First-principles data

Within HSE06, GaCu3Sc2 [#166] is found to have a computed bandgap energy of 0.0 eV.